First-principles data

polar orthorhombic (Pca21) ZrO2 with Ti on 3.12% of the cation sites, stress-free, one quasi-random Zr31TiO64 cell, uniform polarization reversal with the polar and spacer layers swapping roles by r²SCAN+rVV10 (remark: this method missed its lab check; another path to the same state is lower; real films switch at far lower fields) => Ec (intrinsic, max. path slope, forward) 15.3 MV/cm, intrinsic switching field from the maximum slope of the energy path, backward 15.3 MV/cm
rhombohedral YOF (R-3m), P on O's site by hybrid DFT (HSE06) (remark: an unsure finite-size correction; the host's gap may be too narrow; not checked against measurements) => charge-state transition level (5+/3+) referenced to the VBM 2.84 eV, charge-state transition level (5+/3+) under the CBM 3.79 eV
gas-phase reaction Ta(N(CH3)2)5 → Ta(N(CH3)2)4 + N(CH3)2 by a collision-limit estimate on PBE0-D3(BJ) with Lindemann falloff (remark: not checked against measurements) => log10 of an upper bound on the rate constant in s⁻¹ at 300 °C, in 100 Pa of N2 -3.0
the gas-phase reaction SiCl3(Me-amd) → SiCl3 + Me-amd, Me-amd: N,N'-dimethylacetamidinato by a collision-limit estimate on ωB97M-V//PBE0-D3(BJ) (remark: not checked against measurements) => log10 of an upper bound on the high-pressure rate constant in s⁻¹ at 200 °C -27.0, log10 of an upper bound on the high-pressure rate constant in s⁻¹ at 300 °C -18.7, log10 of an upper bound on the high-pressure rate constant in s⁻¹ at 400 °C -12.9
gaseous VCl3(SH), name: trichloro(sulfanyl)vanadium by ωB97X-D3(BJ) => centre-to-ligand V–Cl distance 2.129 Å, d(V–S) 2.168 Å, smallest angle subtended at vanadium by two bonded chlorine atoms 111 °, largest chlorine–vanadium–chlorine bond angle 115 °, narrowest Cl–V–S angle 102 °, max. bond angle Cl-V-S 108 °
aluminum (Al) (Fm-3m), (111) cleavage through a layer of substitutional Ge on Al sites, germanium sheet concentration 3.63/nm², equivalent to 1 in every 4 primitive planar cells, neutral supercell, split at an interlayer distance of 2.30 Å by DFT (r2SCAN) => decohesion energy without relaxation at a separation of 0.25 Å beyond the equilibrium interplanar spacing 0.139 J/m^2, decohesion energy without relaxation at a separation of 0.45 Å beyond the equilibrium interplanar spacing 0.360 J/m^2, decohesion energy without relaxation at a separation of 0.65 Å beyond the equilibrium interplanar spacing 0.587 J/m^2, decohesion energy without relaxation at a separation of 0.9 Å beyond the equilibrium interplanar spacing 0.832 J/m^2, decohesion energy without relaxation at a separation of 1.4 Å beyond the equilibrium interplanar spacing 1.178 J/m^2, decohesion energy without relaxation at a separation of 2.2 Å beyond the equilibrium interplanar spacing 1.457 J/m^2
clean Mo(110) surface, reaction Ru(EtCp)2 → C14H17Ru* + H* (by C-H scission; Ru(EtCp)2 = bis(ethylcyclopentadienyl)ruthenium) at a full inhibitor layer of (dimethylamino)trimethylsilane (bound by SiMe3(NMe2) → SiC5H14N* + ½ H2; 2.0 per nm²), less one molecule per cell,, lateral cell area: 1.54 nm² by r²SCAN+rVV10 (remark: an unconfirmed saddle) => reacting C–H bond distance at the saddle point 1.54 Å, reacting H–Mo bond distance at the saddle point 1.81 Å, reacting C–Mo bond distance at the saddle point 2.27 Å
adsorbed C6H6 layer on Si-terminated h-MoSi2(10-11), simulation cell of 1.07 nm² in the surface plane by rev-vdW-DF2 (remark: not checked against measurements) => E_ads per adsorbate at 1.9 nm⁻² (average, negative = bound) -0.06 eV